Computed values

r2SCAN+U run on trigonal Mn3Nb6O11 (#164) finished: effective hole mass parallel to the ab plane = 1.9 m₀, effective hole mass along the crystallographic c axis = 13 m₀